First-principles data

We ran HSE06 + Boltzmann transport with a constant mean free path on Ir₄MgBa₂Ge₄ (Cmcm) (r2SCAN structure, axes b < a < c) (remark: not checked against measurements) and found that its transverse orbital magnetoresistance Δρ/ρ (averaged over three axes, with field times mean free path at 100 T nm) is 3.6 %, its transverse orbital magnetoresistance Δρ/ρ (averaged over three axes, with field times mean free path at 1000 T nm) is 95 %, its longitudinal orbital magnetoresistance Δρ/ρ (averaged over three axes, with field times mean free path at 100 T nm) is 2.2 % and its longitudinal orbital magnetoresistance Δρ/ρ (averaged over three axes, with field times mean free path at 1000 T nm) is 35 %. We ran PBEsol on r2SCAN geometries on vacancy-mediated migration of Co in TiC (Fm3̄m) (on C's site, paired with a vacancy of C) (remark: the same calculation in r2SCAN missed its lab check; a lower path may be missing) and found that its activation energy of diffusion at a fixed vacancy concentration is 2.06 eV. We ran scalar-relativistic ωB97M-V on an isolated pair of neutral F and Tc atoms (lowest electronic state found, head-on collision, by centre-of-mass energy) (remark: not checked against measurements) and found that its distance of closest approach (at 1 eV) is 1.427 Å, its distance of closest approach (at 3 eV) is 1.377 Å, its distance of closest approach (at 10 eV) is 1.253 Å, its distance of closest approach (at 30 eV) is 1.072 Å, its distance of closest approach (at 100 eV) is 0.848 Å and its distance of closest approach (at 300 eV) is 0.657 Å. When zb-Ga₀.₇₅Sc₀.₂₅N:La with La on 8.33% of cation sites (stress-free, one quasi-random Ga32Sc12La4N48 cell) is calculated with HSE06 on r2SCAN+rVV10 geometries (remark: this method missed its lab check), the computed band gap (counting any defect levels) is 3.0 eV. We ran rev-vdW-DF2//r2SCAN+rVV10 on atomic O adsorbed on hydroxylated rutile SnO2(110), with 4.7 terminal OH and 4.7 bridging OH per nm² (coverage 0.78 per nm²) (remark: not checked against measurements; depends on the slab's thickness; at best metastable, as a reacted form is lower in r2SCAN+rVV10; a bond of the surface opens) and found that its adsorption energy (negative if bound) is -1.74 eV and its adsorption energy (against half a free O2 molecule) is 1.34 eV. When an N atom (bonded to 5 Ti at 2.06 to 2.17 Å and 1 Ta at 2.81 Å; in the electrode's outer plane) in a stack of a-Ta₂O₅ between two TiN(001) contacts (5.2 extra O/nm²) is calculated with r2SCAN ΔSCF (remark: atoms' shifts narrowly missed their lab check; one small model of the interface), the core-level N 1s binding energy (from the Fermi level, calibrated to one measured line) is 396.50 eV and the core-level N 1s binding-energy shift (relative to the mean line inside the electrode) is -0.76 eV. We ran r2SCAN on HSE06 geometries on a vacant O site (Va_O) in quartz (SiO₂) (P3₂21) (charge -1, spin 1/2, about C1 symmetry, nucleus: O with 2 Si at 1.61 to 1.63 Å, 4.23 Å from the atom with the most spin) (remark: a lower, rearranged state exists; in a test radical the isotropic part was over 25% off the all-electron value) and found that its isotropic ¹⁷O hyperfine coupling a is -6.34 MHz and its axial ¹⁷O hyperfine coupling b (A∥ = a + 2b) is -0.90 MHz. We ran r2SCAN+rVV10 on an unsupported 8-cation-layer HfO₂ (011) slab cleaved from the monoclinic P21/c phase (at -3% biaxial strain, bare) (remark: not checked against measurements) and found that its spacing between cation layers 1 and 2 (counted from the surface, mean of both faces) is 1.479 Å, its spacing between cation layers 2 and 3 (counted from the surface, mean of both faces) is 2.151 Å, its spacing between cation layers 3 and 4 (counted from the surface, mean of both faces) is 1.614 Å and its spacing between cation layers 4 and 5 (counted from the surface, mean of both faces) is 2.142 Å.